DFT results

| Formula | Case | Method | Remark | Result |
|---|---|---|---|---|
| H3PO4-induced splitting of YCl2(H2O)-OY(OH)2(H2O) (Y2O3 model cluster) at its Y–O bond under aqueous conditions | 3 additional explicit water molecules, 1 M etchant, pathway in which the metal first binds the incoming group | PBE0-D3(BJ)/SMD//B3LYP-D4 | this method missed its lab check; the metal has fewer neighbors than in many solids, so may react far more easily than its film; the metal may hold too few waters; ωB97M-V's barriers on metals are below measured ones; forms with a further bridge, which can be much lower, were left out | ΔG‡(25 °C, largest rise from reactants or any earlier minimum) 41.8 kJ/mol; base-10 logarithm of the per-bond Eyring rate in s⁻¹ at 25 °C and an etchant concentration of 1 mol L⁻¹ 5.5 |
| oxidation of Si(GeH3)2(OH)-H (a cluster analogue of SiGe) at its Si-H bond by ethaneperoxoic acid in aqueous media | 1 M etchant, +3 explicit H2O, multi-step oxidation | ωB97M-V/C-PCM//B3LYP-D4 | this method missed its lab check | ΔG‡(25 °C, largest rise from reactants or any earlier minimum) 114.5 kJ/mol; base-10 logarithm of the per-bond Eyring rate in s⁻¹ at 25 °C and an etchant concentration of 1 mol L⁻¹ -7.3 |
| the aqueous cleavage of the Si-Si bond of SiH2(OH)-Si(GeH3)3 (a cluster model of SiGe) by water | 3 further explicit waters, in pure water, an alternative to the lowest path found, associative path | r²SCAN-D4/SMD//B3LYP-D4 | this method missed its lab check | ΔG‡(25 °C, largest rise from reactants or any earlier minimum) 81.2 kJ/mol |
| the aqueous cleavage of the Si-H bond of Si(SiH3)(SnH3)(OH)-H (a cluster model of SiGeSn) by OH⁻ | 3 further explicit waters, etchant at 1 mol/L, an alternative to the lowest path found, associative path | r²SCAN-D4/SMD//B3LYP-D4 | this method missed its lab check | ΔG‡(25 °C, largest rise from reactants or any earlier minimum) 53.7 kJ/mol |
| acidic Si–N hydrolysis (cluster: Si(CH3)(NH2)2-NHSiH3, model for: SiCN, etchant: aq. H3O⁺) | 3 added explicit waters, c(etchant) = 1 mol/L, along the associative path | r²SCAN-D4/SMD//B3LYP-D4 | this method missed its lab check; probably overstates the barrier, as another protonated group would leave first; ωB97M-V's Si-N barriers are far below those from measured etch rates | activation free energy at 25 °C (largest rise from the reactants or any earlier minimum, on or off the pathway) 60.7 kJ/mol; base-10 logarithm of the per-bond Eyring rate in s⁻¹ at 25 °C and an etchant concentration of 1 mol L⁻¹ 2.2 |
| aqueous Si-Cl bond hydrolysis in the halogen-etched Si model cluster Si(SiH3)3-Cl | extra explicit H2O: 3, medium: pure water, mechanism: associative | ωB97M-V/SMD//B3LYP-D4 | this method missed its lab check | ΔG‡(25 °C, largest rise from reactants or any earlier minimum) 24.9 kJ/mol; log10 of the per-bond transition state theory rate in s⁻¹ at 25 °C in pure H2O 8.4 |
| aqueous Si(OH)F2-OSiH3 + HF2⁻ reaction (Si–O cleavage, SiO2 cluster model) | 6 added explicit waters, c(etchant) = 1 mol/L, along the associative path | PBE0-D3(BJ)/SMD//B3LYP-D4 | this method missed its lab check | activation free energy at 25 °C (largest rise from the reactants or any earlier minimum, on or off the pathway) 37.0 kJ/mol; base-10 logarithm of the per-bond Eyring rate in s⁻¹ at 25 °C and an etchant concentration of 1 mol L⁻¹ 6.3 |
| B-N bond-breaking step in wet etching of SiBN (modeled by the B(OH)2-NHSiH3 cluster) by liquid water | extra explicit H2O: 3, medium: pure water, mechanism: associative | ωB97M-V/SMD//B3LYP-D4 | this method missed its lab check | ΔG‡(25 °C, largest rise from reactants or any earlier minimum) 85.6 kJ/mol; log10 of the per-bond transition state theory rate in s⁻¹ at 25 °C in pure H2O -2.2 |
| aqueous reaction of H3PO4 with Si(NHSiH3)2(OH)–NHSiH3 (a molecular model of silicon nitride) to cleave the Si–N linkage | 3 additional explicit H₂O, etchant at 1 mol L⁻¹, alternative pathway (associative) rather than the lowest found | r²SCAN-D4/SMD//B3LYP-D4 | this method missed its lab check; ωB97M-V's Si-N barriers are far below those from measured etch rates | ΔG‡(25 °C, largest rise from reactants or any earlier minimum) 46.7 kJ/mol |
| acidic Y–O hydrolysis (cluster: Y(OH)2(H2O)-OY(OH)2(H2O), model for: Y2O3, etchant: aq. H3O⁺) | hydrolysis reaction, 3 additional explicit waters, etchant concentration 1 mol/L | ωB97M-V/C-PCM//B3LYP-D4 | this method missed its lab check; the metal has fewer neighbors than in many solids, so may react far more easily than its film; the metal may hold too few waters; ωB97M-V's barriers on metals are below measured ones; forms with a further bridge, which can be much lower, were left out | ΔG‡(25 °C, largest rise from reactants or any earlier minimum) 91.2 kJ/mol; base-10 logarithm of the per-bond Eyring rate in s⁻¹ at 25 °C and an etchant concentration of 1 mol L⁻¹ -3.2 |
| aqueous Si–O hydrolysis (cluster: SiF3-OSi(OH)3, model for: SiO2, reagent: H2O, assisting species: NH3) | 3 added explicit waters, c(etchant) = 1 mol/L, along the associative path | ωB97M-V/C-PCM//B3LYP-D4 | this method missed its lab check | ΔG‡(25 °C, largest rise from reactants or any earlier minimum) 71.8 kJ/mol; base-10 logarithm of the per-bond Eyring rate in s⁻¹ at 25 °C and an etchant concentration of 1 mol L⁻¹ 0.2 |
| the aqueous cleavage of the Si-O bond of Si(OSiH3)2F-OSiH3 (a cluster model of SiO2) by water | 3 further explicit waters, in pure water, associative path | DLPNO-CCSD(T)/CBS//B3LYP-D4 plus ωB97M-V/SMD solvation | this method missed its lab check | ΔG‡(25 °C, largest rise from reactants or any earlier minimum) 82.6 kJ/mol; log10 of the per-bond transition state theory rate in s⁻¹ at 25 °C in pure H2O -1.7 |
| H2O2-mediated oxidation of the silicon model compound Si(SiH3)F2–H at the Si–H bond in aqueous solution | 1 M etchant, +3 explicit H2O, multi-step oxidation | r²SCAN-D4/SMD//B3LYP-D4 | this method missed its lab check | ΔG‡(25 °C, largest rise from reactants or any earlier minimum) 32.4 kJ/mol; base-10 logarithm of the per-bond Eyring rate in s⁻¹ at 25 °C and an etchant concentration of 1 mol L⁻¹ 7.1 |
| oxidation of the Si-Si bond in the silicon cluster model Si(OH)3-SiH3 by aqueous H2O2/HF | nonconcerted oxidation, 3 additional explicit H₂O, 1 M preformed etchant complex | ωB97M-V/SMD//B3LYP-D4 | this method missed its lab check | ΔG‡(25 °C, largest rise from reactants or any earlier minimum) 98.6 kJ/mol; log10 of the reaction rate per bond in 1/s from the Eyring equation at 25 °C with the preassociated etchant complex at 1 M -4.5 |
| F⁻ attack on a Si(CH3)(OH)2-NHSiH3 cluster representing SiCN with Si–N bond rupture in aqueous medium | 3 added explicit waters, c(etchant) = 1 mol/L, along the associative path | ωB97M-V/SMD//B3LYP-D4 | this method missed its lab check; ωB97M-V's Si-N barriers are far below those from measured etch rates | ΔG‡(25 °C, largest rise from reactants or any earlier minimum) 78.2 kJ/mol; base-10 logarithm of the per-bond Eyring rate in s⁻¹ at 25 °C and an etchant concentration of 1 mol L⁻¹ -0.9; log k2 (Eyring, per bond, k2 in M⁻¹ s⁻¹, 25 °C, infinite dilution) -0.9 |
| Si-O bond-breaking step in wet etching of SiO2 (modeled by the Si(OH)2F-OSi(OH)3 cluster) by liquid water | extra explicit H2O: 3, medium: pure water, mechanism: associative | r²SCAN-D4/SMD//B3LYP-D4 | this method missed its lab check | ΔG‡(25 °C, largest rise from reactants or any earlier minimum) 52.4 kJ/mol; log10 of the per-bond transition state theory rate in s⁻¹ at 25 °C in pure H2O 3.6 |